monoclinic (NH4)2NaVF6 (No. 12) was studied in r2SCAN+U, where its volume equals 8.2 Å³/atom. tetragonal La2MnPt3Ga4 (No. 115) was studied in r²SCAN, where its field gradient Vzz (La) equals 7.78 ×10²¹ V/m², its field gradient's asymmetry (La) equals 0.32, its quadrupole coupling size (La) equals 38.7 MHz, its highest NQR line (La) equals 8.22 MHz, its field gradient Vzz (Mn) equals 0.37 ×10²¹ V/m² and its field gradient's asymmetry (Mn) equals 0.32. Within r²SCAN, trigonal Sr3Ni2Zn2P4 (No. 164) is found to have a site moments (Ni) of 0.13 μB. Within r²SCAN, cubic BaMg13 (No. 226) is found to have a mean Bader charge (Ba) of 1.22 e and a mean Bader charge (Mg) of -0.09 e. Within r²SCAN, orthorhombic LaIrAl (No. 57) is found to have a states at Fermi level with spin-orbit coupling of 0.45 per eV per atom and a cohesive energy with spin-orbit coupling of 5.48 eV/atom. Within r²SCAN, LiCaPb (P-6m2) is found to have a mean Bader charge (Li) of 0.85 e, a mean Bader charge (Ca) of 1.33 e and a mean Bader charge (Pb) of -2.18 e. orthorhombic SrCu5Ga7 (No. 44) was studied in r²SCAN, where its interband ε2 (3 eV) equals 13 and its interband ε2 (5 eV) equals 6.9. monoclinic LiGaBr3 (No. 11) was studied in r2SCAN+rVV10, where its gap slope with pressure equals 34.4 meV/GPa, its theoretical gap slope with log volume equals -0.63 eV, its theoretical least direct gap slope with log volume equals -0.69 eV and its hydrostatic bulk modulus equals 18.2 GPa. monoclinic Y5PdS4 (No. 12) was studied in r²SCAN, where its colour CIELAB (L*) equals 74, its colour CIELAB (a*) equals 2, its colour CIELAB (b*) equals 18 and its colour CIELAB (C*) equals 18. hcp Co (P63/mmc) was studied in r²SCAN, where its absorption of a small sphere in water (400 to 700 nm) equals 9.3 μm²/μm³ and its absorption of a small sphere in water (700 to 1350 nm) equals 4.0 μm²/μm³. LaCuMgTe3 (P21/m) was studied in r2SCAN + spin-orbit coupling, where its r2SCAN gap with the coupling equals 0.56 eV. Within r²SCAN, K2NiIO6 (C2/m) is found to have a theoretical band gap of 1.20 eV. triclinic ThS2Br2 (No. 2) was studied in r2SCAN+rVV10 shifted to the HSE06 gap, where its refractive index at long wavelengths equals 2.10, its electronic permittivity equals 4.39, its refractive index at 589 nm equals 2.17, its birefringence at long wavelengths equals 0.129, its birefringence at 589 nm equals 0.144 and its Abbe number equals 20. Within r²SCAN, orthorhombic BaCu3Ga (No. 74) is found to have an electrons per atom (filled shells, Ga 4p) of 3.1 and a band centre from the Fermi level (filled shells, Ga 4p) of -2.45 eV. Within r²SCAN, orthorhombic BaGa2Al4 (No. 65) is found to have a volume of 21.0 Å³/atom. AgIn5 (P4/mmm) was studied in r²SCAN, where its volume equals 24.3 Å³/atom. orthorhombic C14H20CaO2 (No. 43) was studied in r2SCAN+rVV10, where its field gradient Vzz (Ca) equals 2.35 ×10²¹ V/m², its field gradient's asymmetry (Ca) equals 0.17, its quadrupole coupling size (Ca) equals 2.32 MHz, its highest NQR line (Ca) equals 0.496 MHz, its field gradient Vzz (O) equals -19.0 ×10²¹ V/m² and its field gradient's asymmetry (O) equals 0.83. Within r²SCAN, Hf2SnP (P63/mmc) is found to have a mean interband ε2 from 800 to 2500 nm of 27. orthorhombic RaPbSi2O6 (No. 63) was studied in r2SCAN shifted to the HSE06 gap, where its refractive index at 589 nm (along a) equals 1.81, its refractive index at 589 nm (along b) equals 1.78 and its refractive index at 589 nm (along c) equals 1.81. monoclinic ordered RuTe0.5Se1.5 (No. 6) was studied in r2SCAN+rVV10, where its mean Bader basin volume (Ru) equals 14.9 Å³, its mean Bader basin volume (Te) equals 27.4 Å³ and its mean Bader basin volume (Se) equals 23.0 Å³. Within r2SCAN+rVV10, triclinic C28H12F2I2N4S12 (No. 2) is found to have a volume of 13.9 Å³/atom. rhombohedral InSbS2 (No. 166) was studied in r2SCAN+rVV10, where its absorption of a small sphere in water (400 to 700 nm) equals 24 μm²/μm³ and its absorption of a small sphere in water (700 to 1350 nm) equals 13 μm²/μm³. monoclinic ordered BaIn1.5Ga0.5 (No. 8) was studied in r²SCAN, where its theoretical band gap equals 0.00 eV. Within r2SCAN shifted to the HSE06 gap + spin-orbit coupling, tetragonal AgGaI4 (No. 82) is found to have a refractive index at long wavelengths of 2.12, an electronic permittivity of 4.51, a refractive index at 589 nm of 2.23, a birefringence at long wavelengths of 0.003, a birefringence at 589 nm of 0.007 and a Abbe number of 13. NbNi4Au (F-43m) was studied in r²SCAN, where its interband ε2 (0.5 eV) equals 97, its interband ε2 (0.75 eV) equals 90, its interband ε2 (1 eV) equals 56, its interband ε2 (1.25 eV) equals 62, its interband ε2 (1.5 eV) equals 43 and its interband ε2 (2 eV) equals 21. orthorhombic ScRh2Si (No. 63) was studied in r²SCAN, where its colour CIELAB (L*) equals 74, its colour CIELAB (a*) equals 0.00, its colour CIELAB (b*) equals 6 and its colour CIELAB (C*) equals 6. Sr2AgGe (P21/m) was studied in r²SCAN, where its field gradient Vzz (Ag) equals 15.8 ×10²¹ V/m², its field gradient's asymmetry (Ag) equals 0.83, its field gradient Vzz (Ge) equals 4.37 ×10²¹ V/m², its field gradient's asymmetry (Ge) equals 0.79, its quadrupole coupling size (Ge) equals 20.7 MHz and its highest NQR line (Ge) equals 3.27 MHz. orthorhombic Y3Ga4 (No. 63) was studied in r²SCAN, where its permittivity at 633 nm (ε1) equals 1.1 and its permittivity at 633 nm (ε2) equals 14. Within r²SCAN, LuPdAl (P-62m) is found to have a colour CIELAB (L*) of 75, a colour CIELAB (a*) of 2, a colour CIELAB (b*) of 2 and a colour CIELAB (C*) of 2. Ti8C3As2N3 (P-3m1) was studied in r²SCAN, where its mean Bader basin volume (Ti) equals 8.4 Å³, its mean Bader basin volume (C) equals 12.9 Å³, its mean Bader basin volume (As) equals 20.2 Å³ and its mean Bader basin volume (N) equals 11.9 Å³. Y5In (Cmmm) was studied in r²SCAN (remark: metallic, and in good metals electrons carry most of the heat), where its bulk over shear modulus equals 1.71, its longitudinal sound speed equals 3.98 km/s, its transverse sound speed equals 2.28 km/s, its mean sound speed equals 2.54 km/s, its Debye temperature equals 242 K and its minimum lattice thermal conductivity equals 0.49 W/(m K). Within r²SCAN, tetragonal ordered Mg0.5Zn0.5Ga3 (No. 123) is found to have a mean Bader charge (Mg) of 1.49 e, a mean Bader charge (Zn) of -0.06 e and a mean Bader charge (Ga) of -0.24 e.